{"formula": "YAlCO", "sg": "R-3m", "xc": "SG4", "orientationally averaged effective hole mass (harmonic average) [m₀]": 0.401}
{"formula": "Bi3S3O2", "sg": "I4/mmm", "case": "+2.4% (001) biaxial strain", "xc": "PET-OMat-S+D3(BJ) (machine-learned potential)", "strain-induced change in total energy [meV per atom]": 12.83, "average in-plane stress (σ_xx + σ_yy)/2 (tensile > 0) [GPa]": 3.989}
{"formula": "K3RbPd2O4", "sg": "Cm", "xc": "r2SCAN+D3(BJ)", "remark": "doubtful: it includes the strain energy of another functional's geometry", "enthalpy of mixing ΔH_mix from the Immm end members Rb2PdO2 and K2PdO2 [meV per atom]": 5.551}
{"formula": "YHf2N3", "sg": "P-3m1", "case": "[0001] axis strained uniaxially by -2%", "xc": "HSE06", "remark": "without LO-TO splitting", "highest Γ-point phonon frequency [cm-1]": 542}
{"formula": "AgGaSeTe", "sg": "I212121", "xc": "PBEsol", "calculated E_g [eV]": 0.23}
{"formula": "Sc3PtIn2", "sg": "P4/mmm", "xc": "PBEsol", "formation energy per atom [eV atom⁻¹]": -0.74}
{"formula": "Sr3TiSn2O9", "sg": "P-3m1", "xc": "r2SCAN+D3(BJ)-ATM", "V/N [Å³ per atom]": 12.8}
{"formula": "ScRhCuSi2", "sg": "I-4m2", "xc": "PBEsol", "B_0 [GPa]": 151}
{"formula": "Rb3ClBr2", "sg": "P-3m1", "xc": "r2SCAN", "calculated minimum vertical band gap [eV]": 4.971}
{"formula": "ScGe2", "sg": "Cmcm", "xc": "PET-OMAD-S (machine-learned potential)", "minimum optical phonon frequency ω_min at the Γ point (imaginary modes negative) [cm-1]": 80.53}
{"formula": "Al7Sb", "sg": "P-6m2", "xc": "MACE-MPA-0 (machine-learned potential)", "polycrystalline shear modulus in the Voigt-Reuss-Hill approximation [GPa]": 10.50, "Young's modulus (Voigt–Reuss–Hill average) [GPa]": 29.95, "single-crystal elastic constant C11 [GPa]": 91.01, "single-crystal elastic constant C12 [GPa]": 61.01, "single-crystal elastic constant C13 [GPa]": 51.87, "single-crystal elastic constant C33 [GPa]": 94.85}
{"formula": "Mn9CoPt2", "sg": "P-3m1", "xc": "HISS", "remark": "not the ground state", "N(E) within ~0.4 eV of E_F [states/eV per atom]": 0.266, "spin polarization near the Fermi level [%]": 34.16}
{"formula": "TaAu", "sg": "Cmcm", "xc": "r2SCAN", "N(E) within ~0.2 eV of E_F [states/eV per atom]": 0.652, "average electron speed at the Fermi level [10⁵ m/s]": 4.816}
{"formula": "otavite (CdCO3)", "case": "external pressure of 4.5 GPa", "xc": "PET-OMAD-S (machine-learned potential)", "polycrystalline shear modulus in the Voigt-Reuss-Hill approximation [GPa]": 38.27, "Young's modulus (Voigt–Reuss–Hill average) [GPa]": 103.9, "single-crystal elastic constant C11 [GPa]": 221.5, "single-crystal elastic constant C12 [GPa]": 122.4, "single-crystal elastic constant C13 [GPa]": 96.64, "single-crystal elastic constant C33 [GPa]": 113.1}
{"formula": "PbSi5C6", "sg": "P31m", "xc": "evGW0@r2SCAN", "calculated minimum vertical band gap [eV]": 3.194}
{"formula": "Ba2Rh2Zn", "sg": "R-3m", "case": "-2.4% (0001) biaxial strain", "xc": "r2SCAN", "remark": "doubtful: two programs disagree under PBEsol", "strain-induced change in total energy [meV per atom]": 20.63}